Calculations on Mn2CdSi (P4/mmm) with PET-OMat-S (machine-learned potential) yield a lowest zone-centre optic mode frequency (negative when imaginary) of 94.49 cm^-1.
Calculations on MgWPt2 (P4/mmm) with PET-OMat-S (machine-learned potential) yield a lowest zone-centre optic mode frequency (negative when imaginary) of 90.70 cm^-1.
Calculations on ordered Ga0.5Al0.5P0.75As0.25 (P3m1) with r²SCAN yield a lowest zone-centre optic mode frequency (negative when imaginary) of 59.68 cm^-1.
With SG4, we obtain for Ti2InN MAX phase a lowest zone-centre optic mode frequency (negative when imaginary) of 67.53 cm^-1.